| Compound | Space group | Case | Theory | Remark | Result |
|---|---|---|---|---|---|
| 10H-zinc monosulfide | - | +1.6% biaxial strain parallel to (10-10), zero out-of-plane strain | PET-MAD-S 1.6 (machine-learned potential) | - | energy relative to the unstrained cell 5.356 meV/atom; mean in-plane stress, positive in tension 2.637 GPa |
| CoNiF4 | Cmmm | +3.6% biaxial strain in the (001) plane | MACE-MPA-0 (machine-learned potential) | - | energy relative to the unstrained cell 12.61 meV/atom; mean in-plane stress, positive in tension 4.411 GPa |
| defect chalcopyrite CdAl2Te4 | - | uniaxial [100] strain of -1% | MACE-MPA-0 (machine-learned potential) | - | energy relative to the unstrained cell 0.282 meV/atom; uniaxial stress, positive in tension -0.266 GPa |
| alpha-trisilicon tetranitride | P31c | -2.25% biaxial strain parallel to (0001), zero out-of-plane strain | DFT-PBEsol | doubtful | energy relative to the unstrained cell 19.17 meV/atom |
| rocksalt silver monobromide | Fm-3m | (111) in-plane biaxial strain of +1% | DFT-r2SCAN | - | energy relative to the unstrained cell 0.483 meV/atom; mean in-plane stress, positive in tension 0.344 GPa |
| titanium(IV) oxide (anatase) | - | uniaxial [110] strain of -0.5% | GFN1-xTB (tight binding) | - | energy relative to the unstrained cell 0.154 meV/atom; uniaxial stress, positive in tension -0.963 GPa |
| Y2Sc5InN8 | Cmmm | sheared by +1.5% between the [010] and [001] axes | DFT (LDA) | - | energy relative to the unstrained cell 1.202 meV/atom; shear stress 2.158 GPa |
| boron nitride | - | ultrathin sheet, under an in-plane biaxial strain of +3% | non-SCC DFTB+LJ (tight binding) | - | energy relative to the unstrained cell 51.75 meV/atom; mean in-plane stress, positive in tension 9.137 N/m |
| CrMoN2 | P-3m1 | (10-10) in-plane biaxial strain of -1% | SevenNet-l3i5 (machine-learned potential) | - | energy relative to the unstrained cell 3.056 meV/atom; mean in-plane stress, positive in tension -5.134 GPa |
| Al5InN6 | P31m | (0001) in-plane biaxial strain of +3% | PBEsol+D3(BJ) | - | energy relative to the unstrained cell 23.81 meV/atom; mean in-plane stress, positive in tension 11.12 GPa |
| Ni9Sn2Sb | I4/mmm | uniaxial [100] strain of +1.5% | DFT-PBE | - | energy relative to the unstrained cell 1.120 meV/atom; uniaxial stress, positive in tension 1.753 GPa |
| elemental tantalum | Im-3m | (110) in-plane biaxial strain of +1.5% | DFT-r2SCAN | doubtful | energy relative to the unstrained cell 6.046 meV/atom |
| germanium disulphide | - | ultrathin sheet, -1.5% in-plane uniaxial strain perpendicular to the shortest lattice vector | DFT-r2SCAN | - | energy relative to the unstrained cell 2.670 meV/atom; uniaxial stress, positive in tension -1.379 N/m |
| Sc2Fe17C3 | R-3m | uniaxial [0001] strain of +2.4%, laterally clamped | DFT-PBEsol | doubtful | energy relative to the unstrained cell 5.842 meV/atom |
| Ge7Sn | P3m1 | (0001) in-plane biaxial strain of +1% | r2SCAN+rVV10 | - | energy relative to the unstrained cell 2.434 meV/atom; mean in-plane stress, positive in tension 1.589 GPa |
| Zr2V3W4Mo | Cmm2 | uniaxial [010] strain of +3%, laterally clamped | MACE-MPA-0 (machine-learned potential) | - | energy relative to the unstrained cell 15.54 meV/atom; uniaxial stress, positive in tension 9.755 GPa |
| palladium disulfide | Pbca | (001) in-plane biaxial strain of -1.6% | PBE+D3(BJ) | - | energy relative to the unstrained cell 5.013 meV/atom; mean in-plane stress, positive in tension -2.777 GPa |
| wurtzite gallium mononitride | P6_3mc | uniaxial [11-20] strain of +1.5% | PET-OMat-S (machine-learned potential) | - | energy relative to the unstrained cell 2.511 meV/atom; uniaxial stress, positive in tension 4.410 GPa |
| ε-indium(II) selenide | - | (0001) in-plane biaxial strain of -1% | PET-OMAD-S+D3(BJ) (machine-learned potential) | - | energy relative to the unstrained cell 1.376 meV/atom; mean in-plane stress, positive in tension -0.840 GPa |
| Na2InCrO4 | C2/m | +0.75% biaxial strain in the (001) plane | MACE-MPA-0 (machine-learned potential) | - | energy relative to the unstrained cell 0.867 meV/atom; mean in-plane stress, positive in tension 1.530 GPa |
| ZrTaNbN3 | Imm2 | (001) in-plane biaxial strain of +2.4% | DFT-r2SCAN | doubtful | energy relative to the unstrained cell 19.02 meV/atom |
| HfSnS2Se2 | - | sheet, +3% uniaxial strain in its plane, at right angles to a shortest lattice vector, other dimensions held | MACE-MPA-0 (machine-learned potential) | - | energy relative to the unstrained cell 6.119 meV/atom; uniaxial stress, positive in tension 1.516 N/m |
| WO3 | Pm-3m | +0.8% biaxial strain in the (111) plane | PET-OMAD-S (machine-learned potential) | - | energy relative to the unstrained cell 1.565 meV/atom; mean in-plane stress, positive in tension 2.281 GPa |
| Hf3ZrO8 | Amm2 | (001) in-plane biaxial strain of -0.8% | MACE-MPA-0+D3(BJ) (machine-learned potential) | - | energy relative to the unstrained cell 2.609 meV/atom; mean in-plane stress, positive in tension -4.764 GPa |